DFT results

Task: estimate the r²SCAN+SOC result for Ga5SiTe4 (I4/m).
Answer: DOS near EF (about ±0.2 eV) 0.267 states/eV per atom

Task: estimate the TM result for Hg4SSe2Te (I-42m).
Answer: enthalpy of formation -0.10 eV per atom

Task: estimate the PBE0 result for MgPb3Sn2S6 (P3m1) (biaxially strained by -1.5% in the (0001) plane) (remark: doubtful: the step to a band edge, which was taken from another method's bands, may not hold here).
Answer: calculated lowest direct bandgap 1.031 eV

Q: What does PET-OMat-S (machine-learned potential) give for LuIrSi3 (I4mm)?
A: The bulk modulus B0 is 132 GPa.

Task: estimate the r²SCAN result for Ge3Si3C2 (Pm) (+1% biaxial strain in the (001) plane).
Answer: average volume per atom 16.4 Å³ per atom

Q: What does LDA give for CrZn (P4/nmm) (spins parallel)?
A: The maximum local spin moment is 0.000 μB.

Task: estimate the PBEsol+DMFT result for H2Mn2O3 (P-3m1) (constrained to the H2Zn2O3 lattice).
Answer: calculated band-gap energy 3.49 eV

Q: What does LDA+U give for NdScSb (I4/mmm)?
A: The net magnetization is 1.59 μB per atom.